With r2SCAN+rVV10, we obtain for InBi3 (C222) a formation energy of 0.05 eV/atom.